{"compound": "intermetallic MnCo7", "space_group": "P4/mmm", "system": "under biaxial strain of -2% in the (110) plane", "method": "GGA-PBE", "mean atomic volume [Å3/atom]": 11.0}
{"compound": "ZrGeSiN4", "space_group": "Cm", "method": "PBE0@PBE", "remark": "doubtful: the step to a band edge, which was taken from another method's bands, may not hold here", "theoretical smallest valence-to-conduction band gap at the same k-point [eV]": 2.137}
{"compound": "HfTi7Si8", "space_group": "Pm", "system": "+1% uniaxial strain along [010], other dimensions held", "method": "MACE-MPA-0 (machine-learned potential)", "strain energy per atom [meV per atom]": 1.229, "uniaxial stress σ (positive in tension) [GPa]": 2.596}
{"compound": "intermetallic MgZn", "space_group": "Pm-3m", "method": "LAK", "theoretical bandgap energy [eV]": 0.00, "measured": "MgZn (phase not stated): band gap = 0 eV (metallic, no gap)"}
{"compound": "intermetallic CoPd", "space_group": "P-6m2", "method": "AM05", "theoretical bandgap energy [eV]": 0.00, "measured": "Pd0.5Co0.5 (alloy): band gap = 0 eV (metallic, no gap)"}
{"compound": "PbMgSb4O12", "space_group": "P-31m", "method": "SevenNet-l3i5 (machine-learned potential)", "compression modulus [GPa]": 99}
{"compound": "intermetallic TlPb", "space_group": "R-3m", "method": "GGA-PBEsol", "mean atomic volume [Å3/atom]": 29.2}
{"compound": "RuNiSi4", "space_group": "R-3m", "method": "GGA-PBEsol", "formation energy [eV per atom]": -0.41}